InHgB2C2 (P-3m1), on the lattice of LiHgB2C2; r2SCAN+rVV10; electronic DOS in a window of about ±0.2 eV centered on the Fermi energy 0.234 states/eV per atom
FeNiB₂ (Pmn2₁), +2% biaxial strain parallel to (001); DFT-r2SCAN (remark: doubtful); electronic DOS in a window of about ±0.2 eV centered on the Fermi energy 0.251 states/eV per atom
TiTaNbSi₆ (P2); DFT-PBEsol; electronic DOS in a window of about ±0.2 eV centered on the Fermi energy 0.252 states/eV per atom
Ti2TaMo3 (Cmmm); WC; electronic DOS in a window of about ±0.2 eV centered on the Fermi energy 1.083 states/eV per atom
PbTiTe3 (R3m); DFT (LDA); electronic DOS in a window of about ±0.2 eV centered on the Fermi energy 0.487 states/eV per atom
ordered Ta₀.₅Nb₀.₅As (R3̄m); optB86b-vdW; electronic DOS in a window of about ±0.2 eV centered on the Fermi energy 0.879 states/eV per atom; mean Fermi velocity ⟨vF⟩ 4.785 10⁵ m/s
ordered Ta₀.₅Nb₀.₅N (C2/m), pressure: 3 GPa; rSCAN; electronic DOS in a window of about ±0.2 eV centered on the Fermi energy 0.299 states/eV per atom
HfTaNb₂N₄ (P2/m); DFT-PBEsol; electronic DOS in a window of about ±0.2 eV centered on the Fermi energy 0.383 states/eV per atom
TiAu₂ (I4/mmm), +1.6% biaxial strain parallel to (001); DFT (LDA); electronic DOS in a window of about ±0.2 eV centered on the Fermi energy 0.704 states/eV per atom; mean Fermi velocity ⟨vF⟩ 1.527 10⁵ m/s; highest spin moment of any atom 0.000 μ_B
PtPdSi (I4̄m2); rSCAN; electronic DOS in a window of about ±0.2 eV centered on the Fermi energy 0.406 states/eV per atom; mean Fermi velocity ⟨vF⟩ 7.242 10⁵ m/s
TiN (Fm-3m), on the lattice of ZrN; DFT-PBE; electronic DOS in a window of about ±0.2 eV centered on the Fermi energy 0.601 states/eV per atom; mean Fermi velocity ⟨vF⟩ 5.361 10⁵ m/s; GH 80.63 GPa; isotropic Young's modulus in the Voigt–Reuss–Hill (VRH) scheme 185.2 GPa; c11 145.3 GPa; c12 58.99 GPa; vs measured: unstrained TiN (cubic, Fm-3m): shear modulus = 192 GPa, Young's modulus = 370 GPa
Sb₂Al₂P₃As (Amm2), in the Ga₂Al₂P₃As lattice; DFT-PBE; electronic DOS in a window of about ±0.2 eV centered on the Fermi energy 0.371 states/eV per atom
ReSSe (R3m); PBE+D3(BJ); electronic DOS in a window of about ±0.2 eV centered on the Fermi energy 0.702 states/eV per atom; mean Fermi velocity ⟨vF⟩ 3.477 10⁵ m/s; GH 27.46 GPa; isotropic Young's modulus in the Voigt–Reuss–Hill (VRH) scheme 70.70 GPa; c11 146.8 GPa; c12 5.07 GPa
Ga₃Al₂P₃Bi₂ (R3m); WC; electronic DOS in a window of about ±0.2 eV centered on the Fermi energy 0.132 states/eV per atom
Nb₂S₅ (I4/mmm); GFN1-xTB (tight binding); electronic DOS in a window of about ±0.2 eV centered on the Fermi energy 0.691 states/eV per atom
ReSTe, atomically thin sheet; WC; electronic DOS in a window of about ±0.2 eV centered on the Fermi energy 0.851 states/eV per atom
Mo (Im-3m); rSCAN; electronic DOS in a window of about ±0.2 eV centered on the Fermi energy 0.573 states/eV per atom; mean Fermi velocity ⟨vF⟩ 8.370 10⁵ m/s
B2 TaW; DFT-PBEsol; electronic DOS in a window of about ±0.2 eV centered on the Fermi energy 0.686 states/eV per atom; mean Fermi velocity ⟨vF⟩ 7.142 10⁵ m/s; GH 87.44 GPa; isotropic Young's modulus in the Voigt–Reuss–Hill (VRH) scheme 236.1 GPa; c11 393.1 GPa; c12 196.4 GPa
CoAgTe4 (P2/m), +0.75% biaxial strain in the (001) plane; rev-vdW-DF2; electronic DOS in a window of about ±0.2 eV centered on the Fermi energy 0.560 states/eV per atom; strain-induced change in total energy 0.723 meV atom⁻¹; average of the two in-plane principal stresses (tension taken as positive) 0.655 GPa
Hf2CN (R-3m), -0.5% biaxial strain in the (0001) plane; DFT-PBEsol; electronic DOS in a window of about ±0.2 eV centered on the Fermi energy 0.219 states/eV per atom; mean Fermi velocity ⟨vF⟩ 9.111 10⁵ m/s; strain-induced change in total energy 1.049 meV atom⁻¹; average of the two in-plane principal stresses (tension taken as positive) -2.853 GPa
HfZrNbN₃ (Imm2), +2.25% biaxial strain parallel to (100), zero out-of-plane strain; revPBE; electronic DOS in a window of about ±0.2 eV centered on the Fermi energy 0.364 states/eV per atom; strain-induced change in total energy 22.10 meV atom⁻¹; average of the two in-plane principal stresses (tension taken as positive) 12.43 GPa
NaSn₃ (Pm3̄m), under uniaxial strain of -2.4% in the [001] direction; PW91; electronic DOS in a window of about ±0.2 eV centered on the Fermi energy 0.431 states/eV per atom
Sn₄Ge₃C (Pm); DFT-PBEsol; electronic DOS in a window of about ±0.2 eV centered on the Fermi energy 0.223 states/eV per atom
AuNiPdSn (P3m1), -2.4% biaxial strain parallel to (112̄0); DFT-r2SCAN; electronic DOS in a window of about ±0.2 eV centered on the Fermi energy 0.470 states/eV per atom; mean Fermi velocity ⟨vF⟩ 5.120 10⁵ m/s